At the optB88-vdW//rev-vdW-DF2 level, the reaction SiH4* → SiH3* + H* on Si-terminated PtSi(011) (axes b < a < c) precovered with 3.8 CH3 per nm² (1.58 nm² cell) (remark: not checked against measurements) shows a reaction energy (each species adsorbed separately) of -1.17 eV. At the optB88-vdW//rev-vdW-DF2 level, the bond-breaking step NH3* → NH2* + hydrogen adatom on molybdenum (321) with a preadsorbed C6H6 density of 1.2 nm⁻² (cell cross-section 1.67 nm^2) (remark: not checked against measurements) shows a reaction energy (each species adsorbed separately) of -1.42 eV. According to r2SCAN+rVV10//rev-vdW-DF2, Co(tmeda)Cl2* + SiCl3* -> Co(tmeda)Cl* + SiCl4* on the Co/Si-terminated (110) surface of CoSi2 (tmeda: tetramethylethylenediamine) (remark: this method puts whole depositions too far uphill) has a reaction energy (each species adsorbed separately) of 0.38 eV. At the r2SCAN+rVV10//rev-vdW-DF2 level, the surface reaction CH3CH2OH* → CH3CHOH* + H* on the (0001) face of ruthenium at an initial methylcyclopentadienyl (MeCp) coverage of 1.9 nm⁻² (cell cross-section 1.59 nm^2) (remark: not checked against measurements) shows a reaction energy (each species adsorbed separately) of -0.29 eV. According to r2SCAN+rVV10//rev-vdW-DF2, CH3CH2CHC* → CH3CHCHC* + H* on Al/Cu-terminated η2-CuAl(001) (axes b < c < a) (remark: not checked against measurements) has a reaction energy (each species adsorbed separately) of 0.26 eV. At the RPBE//rev-vdW-DF2 level, CHOH* → COH* + H* on D0₂₃-ZrAl3(110), Al-terminated (remark: not checked against measurements) shows a reaction energy (each species adsorbed separately) of 0.75 eV. At the RPBE//rev-vdW-DF2 level, CNH2(ads) → NH2(ads) + C(ads) on Pt(111) (remark: not checked against measurements) shows a reaction energy (each species adsorbed separately) of 1.07 eV. At the RPBE//rev-vdW-DF2 level, splitting of chemisorbed SiFI2 into adsorbed SiI2 and a fluorine adatom on Si-terminated Mo5Si3(110) (remark: not checked against measurements) shows a reaction energy (each species adsorbed separately) of -0.48 eV. At the r2SCAN+rVV10//rev-vdW-DF2 level, the Ir(CHD)* → Ir* + CHD* step on Ir(100) (chd: 1,3-cyclohexadiene) (remark: this method puts whole depositions too far uphill) shows a reaction energy (each species adsorbed separately) of -0.12 eV. At the ωB97M-V//r2SCAN+rVV10 level, the reaction GeH2* → Ge* + H2(g) (elimination from an adsorbed fragment; the group's H leaves with one of its own H atoms) bridging neighbouring atoms of two dimers in one row (Ge and Ge) on otherwise hydrogen-covered germanium (001)-(2×1) surface (periodic surface cell, 2.56 nm²) (remark: not checked against measurements) shows a reaction energy (to the separated products) of 0.68 eV, a reaction energy (to the adsorbed products, before desorption) of 0.65 eV and a desorption energy of the gaseous product of 0.03 eV. According to rev-vdW-DF2//r2SCAN+rVV10, the reaction Cl* + H* → HCl (ligand's removal by adsorbed hydrogen; following HCl → Cl* + H*) on adsorbate-free Cu(111) (periodic surface cell, 0.88 nm²) (remark: not checked against measurements) has a reaction energy (to the separated products) of 1.23 eV, a reaction energy (to the adsorbed products, before desorption) of 1.06 eV and a desorption energy of the gaseous product of 0.17 eV. According to rev-vdW-DF2, the reaction CH3NH2* → CH3NH* + H* on Al/Cu-terminated θ-CuAl2(101) (remark: not checked against measurements) has a reaction energy (each species adsorbed separately) of -0.27 eV.